Ag12In3Bi in Im-3m, -3.6% uniaxial strain along [001] by DFT-PBEsol (remark: doubtful: the k-mesh, or the interpolation on it, may be too coarse) -> density of states within about 0.4 eV of the Fermi level 0.298 states/eV per atom
calcium stannate in R-3, sheared by +2.25% between the [0001] and [1-100] axes by DFT-HSE06 -> calculated smallest direct gap 5.095 eV, energy relative to the unstrained cell 1.244 meV/atom, shear stress 1.314 GPa
Ba3SnO5 in P-43m, lattice fixed to that of Ba3GeO5 by DFT-r2SCAN -> shear modulus (Hill average) 18.83 GPa, Young's modulus (Hill average) 53.06 GPa, elastic constant C11 111.1 GPa, elastic constant C12 89.33 GPa, elastic constant C44 27.22 GPa
tetracyanoethylene in P2_1/c, (010) in-plane biaxial strain of +1.6% by PBEsol+D3(BJ) -> mean electron mass 1.52 electron masses
ordered Ta0.8Nb0.2Mo in P4/mmm, sheared by +1.5% between the [100] and [001] axes by DFT-PBEsol -> density of states within about 0.2 eV of the Fermi level 0.637 states/eV per atom, energy relative to the unstrained cell 0.692 meV/atom, shear stress 0.983 GPa
NiAs-type BaO in P63/mmc, at 16 GPa by DFT (LDA) (remark: doubtful) -> hole mass (harmonic mean over directions) 1.015 m_e
C22H10Cl4N2 in P-1, at 2 GPa by r²SCAN+rVV10 -> mean electron mass 1.48 electron masses
C10H8Cl2F2N2Pt in P-1, at 1 GPa by r²SCAN+D3(BJ)-ATM+SOC -> mean electron mass 2.15 electron masses